Computed values

1. HfZrS4 in C2/m: PBE+D3(BJ) (remark: doubtful) electron effective mass m* 0.56 m_0
2. Si5GeN8 in Cc, -0.8% [100] uniaxial strain: revPBE+D3(BJ) electron effective mass m* 0.59 m_0
3. high quartz (SiO2), biaxially strained by -2% in the (11-20) plane: r2SCAN electron effective mass m* 0.53 m_0 [experimental value: SiO2 (amorphous): electron mass 0.5 m_e (film, tunnelling effective mass, thermally grown thin oxide, Fowler-Nordheim tunnelling)]
4. GeTi2O6 in C222: r2SCAN (remark: doubtful) electron effective mass m* 1.58 m_0
5. CdS in P3m1: PBE electron effective mass m* 0.12 m_0 [experimental value: CdS (wurtzite, zincblende): electron mass 0.21 m_e (300 K)]
6. Sc3Al2N5 in R-3m: PBEsol electron effective mass m* 0.32 m_0
7. MgZnSi2N4 in Pc, at 20 GPa: PBEsol electron effective mass m* 0.39 m_0
8. Na2WO4 in Fd-3m, -4.5% uniaxial strain along [111], other dimensions held: LDA electron effective mass m* 0.52 m_0